DFT results

Crystal & System & Theory & Remark & Shortest bond length Ru-Al [Å] & Longest bond length Ru-Al [Å] & Shortest bond length Ru-Ru [Å] & Longest bond length Ru-Ru [Å] & Bond length Ru-Cl (to the adsorbate) [Å] & Bond length Ru-Ga (to the adsorbate) [Å] \\
\hline
bare RuAl(110) & surface Ru atom (bonded to 6 Al and 4 Ru, and to Cl and Ga of the adsorbate; 0.2 Å above the adsorbate-free surface's top heavy atom) beside reacted GaCl3 (split into ClGa (on Ru) and 2 × Cl (on Al and Ru)), coverage 1.00 per nm² & r²SCAN+rVV10 & other products may be lower & 2.57 & 2.70 & 2.88 & 3.13 & 2.47 & 2.51 \\